## Sr2Rh2Si [C2/c]
r²SCAN results
Bader partial charge averaged over Sr sites: 1.28 e
Bader partial charge averaged over Rh sites: -1.43 e
Bader partial charge averaged over Si sites: 0.30 e

## URhGe2 [Immm]
r²SCAN results
Bader partial charge averaged over U sites: 1.56 e
Bader partial charge averaged over Rh sites: -0.95 e
Bader partial charge averaged over Ge sites: -0.30 e

## Cs2KAu3As2 [R-3m]
r2SCAN+rVV10 results
Bader partial charge averaged over Cs sites: 0.72 e
Bader partial charge averaged over K sites: 0.84 e
Bader partial charge averaged over Au sites: -0.41 e
Bader partial charge averaged over As sites: -0.52 e

## Cs2CaBr4 [I4/mmm]
r2SCAN+rVV10 results
Bader partial charge averaged over Cs sites: 0.86 e
Bader partial charge averaged over Ca sites: 1.54 e
Bader partial charge averaged over Br sites: -0.82 e

## K5FeO4 [Pbca]
r2SCAN+U results
Bader partial charge averaged over K sites: 0.80 e
Bader partial charge averaged over Fe sites: 1.65 e
Bader partial charge averaged over O sites: -1.41 e

## Zr6ZnGa [P4/mmm]
r²SCAN results
Bader partial charge averaged over Zr sites: 0.49 e
Bader partial charge averaged over Zn sites: -1.38 e
Bader partial charge averaged over Ga sites: -1.57 e

## Ca2Pd3Ga4Sn [P-4m2]
r²SCAN results
Bader partial charge averaged over Ca sites: 1.43 e
Bader partial charge averaged over Pd sites: -1.01 e
Bader partial charge averaged over Ga sites: 0.06 e
Bader partial charge averaged over Sn sites: -0.08 e

## V3Co7 [C2/m]
r²SCAN results
Bader partial charge averaged over V sites: 1.06 e
Bader partial charge averaged over Co sites: -0.45 e

## NaMn2InBr6 [C2/c]
r2SCAN+U+rVV10 results
Bader partial charge averaged over Na sites: 0.88 e
Bader partial charge averaged over Mn sites: 1.32 e
Bader partial charge averaged over In sites: 0.74 e
Bader partial charge averaged over Br sites: -0.71 e

## Zr2Ru5InSi2 [P4/mbm]
r²SCAN results
Bader partial charge averaged over Zr sites: 1.74 e
Bader partial charge averaged over Ru sites: -1.07 e
Bader partial charge averaged over In sites: 0.41 e
Bader partial charge averaged over Si sites: 0.73 e

## ordered Y3GeSe1.5S0.5 [C2/m]
r²SCAN results
Bader partial charge averaged over Y sites: 1.75 e
Bader partial charge averaged over Ge sites: -2.14 e
Bader partial charge averaged over Se sites: -1.53 e
Bader partial charge averaged over S sites: -1.64 e

## Ba3ZrV2O9 [C2]
r2SCAN+U results
Bader partial charge averaged over Ba sites: 1.58 e
Bader partial charge averaged over Zr sites: 2.60 e
Bader partial charge averaged over V sites: 2.19 e
Bader partial charge averaged over O sites: -1.30 e

## ordered Ta3Ga0.5Al0.5 [R-3]
r²SCAN results
Bader partial charge averaged over Ta sites: 0.10 e
Bader partial charge averaged over Ga sites: -0.87 e
Bader partial charge averaged over Al sites: 0.29 e

## Ba2YMoO6 [P21/c]
r2SCAN+U results
Bader partial charge averaged over Ba sites: 1.58 e
Bader partial charge averaged over Y sites: 2.19 e
Bader partial charge averaged over Mo sites: 2.67 e
Bader partial charge averaged over O sites: -1.34 e

## NaHg2TcO4 [I-4m2]
r2SCAN+rVV10 results
Bader partial charge averaged over Na sites: 0.90 e
Bader partial charge averaged over Hg sites: 0.04 e
Bader partial charge averaged over Tc sites: 2.62 e
Bader partial charge averaged over O sites: -0.90 e

## Na2YWO4(PO4) [Ibca]
r²SCAN results
Bader partial charge averaged over Na sites: 0.91 e
Bader partial charge averaged over Y sites: 2.32 e
Bader partial charge averaged over W sites: 2.94 e
Bader partial charge averaged over P sites: 3.88 e
Bader partial charge averaged over O sites: -1.37 e

## NaSrInBr4 [Imma]
r2SCAN+rVV10 results
Bader partial charge averaged over Na sites: 0.87 e
Bader partial charge averaged over Sr sites: 1.61 e
Bader partial charge averaged over In sites: 0.72 e
Bader partial charge averaged over Br sites: -0.80 e

## Sr6Ca2Co3Fe5O24 [P2]
r2SCAN+U results
Bader partial charge averaged over Sr sites: 1.63 e
Bader partial charge averaged over Ca sites: 1.64 e
Bader partial charge averaged over Co sites: 1.75 e
Bader partial charge averaged over Fe sites: 1.96 e
Bader partial charge averaged over O sites: -1.17 e

## Na2Y3(TeO3)4Cl3 [C2/c]
r²SCAN results
Bader partial charge averaged over Na sites: 0.89 e
Bader partial charge averaged over Y sites: 2.32 e
Bader partial charge averaged over Te sites: 2.33 e
Bader partial charge averaged over Cl sites: -0.77 e
Bader partial charge averaged over O sites: -1.31 e

## ordered Sr0.875Ca0.125TiO3 [Pm-3m]
r²SCAN results
Bader partial charge averaged over Sr sites: 1.63 e
Bader partial charge averaged over Ca sites: 1.65 e
Bader partial charge averaged over Ti sites: 2.34 e
Bader partial charge averaged over O sites: -1.32 e

## Sc2AgAu2Zn3 [P-4m2]
r²SCAN results
Bader partial charge averaged over Sc sites: 1.60 e
Bader partial charge averaged over Ag sites: -0.54 e
Bader partial charge averaged over Au sites: -1.34 e
Bader partial charge averaged over Zn sites: 0.01 e

## P2I2O9 [Cc]
r²SCAN results
Bader partial charge averaged over P sites: 3.87 e
Bader partial charge averaged over I sites: 2.29 e
Bader partial charge averaged over O sites: -1.37 e

## Na2TiV2S6 [C2/m]
r²SCAN results
Bader partial charge averaged over Na sites: 0.86 e
Bader partial charge averaged over Ti sites: 1.87 e
Bader partial charge averaged over V sites: 1.54 e
Bader partial charge averaged over S sites: -1.11 e

## Ti4MnRu5 [P4/mmm]
r²SCAN results
Bader partial charge averaged over Ti sites: 1.45 e
Bader partial charge averaged over Mn sites: 0.66 e
Bader partial charge averaged over Ru sites: -1.29 e